First-principles data

BaPd6Si4 (P-6m2), Ga substituting for Si (8-fold site), 1 in 12 | HSE | D(E) averaged from about 0.4 eV below to about 0.4 eV above E$_{F}$ 0.312 states/eV per atom
PtIn2 (Fm-3m) | OFR2 | D(E) averaged from about 0.4 eV below to about 0.4 eV above E$_{F}$ 0.383 states/eV per atom
NbIn (I4/mmm) | r2SCAN+SOC | D(E) averaged from about 0.4 eV below to about 0.4 eV above E$_{F}$ 0.599 states/eV per atom
Ba$_{3}$Ti$_{4}$O$_{9}$ (R$\bar{3}$m), point defect Va$_{\mathrm{Ba}}^{0}$ (9-fold site), 32-atom cell | r2SCAN+rVV10 | D(E) averaged from about 0.4 eV below to about 0.4 eV above E$_{F}$ 0.277 states/eV per atom | spin polarization ratio near the Fermi energy 73.89 % | net spin magnetization integrated over the cell 5.966 μB | largest local magnetic moment (spin contribution) 0.674 μB
Sr$_{3}$Li$_{2}$AuSn$_{3}$ (R32) | GGA-PBEsol | D(E) averaged from about 0.4 eV below to about 0.4 eV above E$_{F}$ 0.315 states/eV per atom | highest zone-center phonon frequency of the computed cell 351.3 cm-1
K$_{3}$ZrNb$_{2}$O$_{9}$ (P$\bar{3}$m1) | EV93 | D(E) averaged from about 0.4 eV below to about 0.4 eV above E$_{F}$ 0.422 states/eV per atom
Mg$_{3}$Ag$_{4}$Al (I4/mmm) | GGA-PBEsol | D(E) averaged from about 0.4 eV below to about 0.4 eV above E$_{F}$ 0.240 states/eV per atom
LaZrNi$_{2}$Ge$_{2}$ (P$\bar{3}$m1) | optPBE-vdW | D(E) averaged from about 0.4 eV below to about 0.4 eV above E$_{F}$ 0.608 states/eV per atom